DFT results

PBEsol gives Pt12Rh2Ir (space group I4/m) a theoretical VBM–CBM gap of 0.0 eV.
r²SCAN gives a (110) film of Ba2SrZn (about 8 Å thick, with Ca for the outermost Ba) a theoretical VBM–CBM gap of 0.0 eV.
r2SCAN-L predicts that zinc germanium phosphide (ZnGeP2) (space group C2) has a theoretical VBM–CBM gap of 0.4 eV. As measured, ZnGeP2 (chalcopyrite, I-42d) has a band gap of 2.2 eV (0 K, direct).
HSE06 predicts that LiAgBa2Te2F2 (space group P-4m2) has a theoretical VBM–CBM gap of 2.9 eV.
GW (G₀W₀@r2SCAN) gives the (0001) surface of scandium(III) telluride (Sc2Te3) (space group R-3c) (9.9-Å-thick slab) a theoretical VBM–CBM gap of 2.1 eV.
HISS predicts that the (11-20) surface of Zn2HgS3 (space group P3m1) (7.8-Å-thick slab) has a theoretical VBM–CBM gap of 3.1 eV.
PBEsol predicts that the (110) surface of La4SrSe5 (space group I4/mmm) (6.0-Å-thick slab) has a theoretical VBM–CBM gap of 0.0 eV.
PBEsol+DMFT gives the (11-20) surface of VTiN (space group P3m1) (8.7-Å-thick slab) a theoretical VBM–CBM gap of 0.0 eV.
optB88-vdW predicts that a (11-20) film of V2IrC (about 7 Å thick (on the ordered crystal's own axes), with Ru for the outermost Ir) has a theoretical VBM–CBM gap of 0.0 eV.
HSE12s gives the (101) surface of Nb2Si (space group I4/mcm) (9.8-Å-thick slab) a theoretical VBM–CBM gap of 0.0 eV.
r²SCAN gives ULiN2 (space group I4_1/amd) a theoretical VBM–CBM gap of 0.2 eV.
sX-LDA gives a two-dimensional (2D) nanosheet of PtMnSe4 (space group C2/m) (number of layers: 1) (remark: not the ground state) a theoretical VBM–CBM gap of 0.0 eV.
HSE06 predicts that the (010) surface of LaBrI2 (space group P2_1/m) (11.4-Å-thick slab) has a theoretical VBM–CBM gap of 3.5 eV.
PBEsol gives MnScGe (space group I4/mmm) a theoretical VBM–CBM gap of 0.0 eV.
HISS gives α-rhombohedral boron a theoretical VBM–CBM gap of 2.3 eV. Experiment gives B (phase not stated) a band gap of 1.55 eV (298 K).
r²SCAN gives InZnZr2 (space group I4/mmm) a theoretical VBM–CBM gap of 0.0 eV.